{"compound": "Rb2WOCl5", "space_group": "I4mm", "method": "BLYP", "remark": "doubtful: it includes the strain energy of another functional's geometry", "formation energy [eV/atom]": -1.8}
{"compound": "Ba3ZrSnPbO9", "space_group": "P3m1", "method": "MACE-MPA-0 (machine-learned potential)", "formation energy [eV/atom]": -2.5}
{"compound": "YFeOSe2", "space_group": "C2/m", "method": "AM05", "remark": "doubtful: it includes the strain energy of another functional's geometry", "formation energy [eV/atom]": -1.6}
{"compound": "Ga3AlSbAs3", "space_group": "Pmm2", "method": "r²SCAN+SOC", "remark": "doubtful: it includes the strain energy of another functional's geometry", "formation energy [eV/atom]": -0.4}
{"compound": "Ca6MgCd3Ga2", "space_group": "I4mm", "method": "hybrid DFT (HSE06)", "formation energy [eV/atom]": -0.3}
{"compound": "InGaAlAs3", "space_group": "Cc", "method": "vdW-DF-cx", "remark": "doubtful: it includes the strain energy of another functional's geometry", "formation energy [eV/atom]": -0.3}
{"compound": "Ti4Ga3", "space_group": "P6/mmm", "method": "SCAN+rVV10", "formation energy [eV/atom]": -0.5}
{"compound": "Ta2Ni3Ir", "space_group": "R-3m", "method": "r²SCAN+rVV10", "formation energy [eV/atom]": -0.3}
{"compound": "SrH2PbO2Cl2", "space_group": "Cm", "method": "DFT (r2SCAN)", "formation energy [eV/atom]": -1.8}
{"compound": "Y3Zr", "space_group": "Pm-3m", "method": "DFT (r2SCAN)", "formation energy [eV/atom]": 0.1}
{"compound": "RbKCd2Cl4Br2", "space_group": "I4/mmm", "method": "DFT (r2SCAN)", "formation energy [eV/atom]": -1.7}
{"compound": "Hf2S", "space_group": "P-3m1", "method": "DFT (PBEsol)", "formation energy [eV/atom]": -1.1}
{"compound": "Cs2RbGaF6", "space_group": "C2/m", "method": "DFT (PBEsol)", "formation energy [eV/atom]": -2.8}
{"compound": "AgPt2Zn", "space_group": "I-4m2", "method": "MS2", "formation energy [eV/atom]": -0.2}
{"compound": "Y6LuScO2", "space_group": "Fm-3m", "method": "hybrid DFT (HSE06)", "formation energy [eV/atom]": -1.1}
{"compound": "Ni4CuAgAl6", "space_group": "C2/m", "method": "DFT (PBEsol)", "formation energy [eV/atom]": -0.5}